Formula & Symmetry & System & Theory & ΔE vs. Cm order [meV/atom] \\
\hline
Sn3Hg3Se2Te4 & C2/m & C2/m order with 33% unlike pairs & PET-OMAD-S (machine-learned potential) & 2.038 \\